AgW (#221), at 2 GPa by rev-vdW-DF2 (remark: without LO-TO splitting) -> top optical phonon 165 cm⁻¹
D022 Al3Ti, at 4.5 GPa by r²SCAN -> density of states within about 0.2 eV of the Fermi level 0.387 states/eV per atom, mean Fermi velocity 5.122 10⁵ m/s